crystal  symmetry  case  method  bond length S-O (at the defect) [Å]  net spin moment [μB]
monoclinic zirconia  P2_1/c  S on the O site, net charge +2, oxygen site of coordination number 3, defect symmetry C1  r2SCAN  1.701  0